{"compound": "cubic stannic oxide", "space_group": "Pa-3", "system": "+1% (111) biaxial strain", "method": "rigid-ion Morse (force field)", "elastic strain energy [meV/atom]": 2.857, "average in-plane stress (tensile positive) [GPa]": 4.048}
{"compound": "CSi7", "space_group": "Pm", "system": "-3% uniaxial strain along [100]", "method": "PBE", "volume [Å^3/atom]": 17.2}
{"compound": "hexagonal Cu6 Mo1 Nb1", "space_group": "P-6m2", "system": "at 2 gigapascals", "method": "r²SCAN", "volume [Å^3/atom]": 12.8}
{"compound": "theta-tantalum mononitride", "space_group": "P-6m2", "system": "+2.4% strain applied along the [1-100] axis", "method": "MACE-MPA-0 (machine-learned potential)", "elastic strain energy [meV/atom]": 10.28, "axial stress under uniaxial loading (tensile positive) [GPa]": 12.81}
{"compound": "C40 tantalum disilicide", "space_group": "P6_422", "system": "+1.5% strain applied along the [1-100] axis", "method": "PBE", "DOS within ~0.2 eV of EF [states/eV per atom]": 0.344}
{"compound": "CoNi7Si4", "space_group": "P-3m1", "system": "at 10 GPa", "method": "MACE-MPA-0 (machine-learned potential)", "volume [Å^3/atom]": 10.4}
{"compound": "Hf2 S2 Se4 Zr1", "system": "two-dimensional structure, biaxially strained in plane by +2%", "method": "PBE", "average nearest-neighbour interatomic distance [Å]": 2.626, "thickness excluding van der Waals radii [Å]": 3.166, "minimum first-shell coordination distance d_min of Hf [Å]": 2.552, "longest Hf bond length in the first coordination shell [Å]": 2.726}
{"compound": "In2GaAl2Sb5", "space_group": "Cm", "system": "-4.5% biaxial strain in the (001) plane, other dimensions held", "method": "PET-MAD-S 1.6 (machine-learned potential)", "elastic strain energy [meV/atom]": 47.26, "average in-plane stress (tensile positive) [GPa]": -5.881}